Calculated properties

Calculations on Nb4Zn3Al6Si3 [Pmm2, no. 25] with GGA-PBE yield a N(E) within ~0.4 eV of E_F of 0.270 states/eV per atom. Calculations on InGaAl2Se6 [P-3m1, no. 164] (+1.5% biaxial strain in the (10-10) plane) with PBE+D3(BJ) yield a V/N of 23.9 Å³ per atom.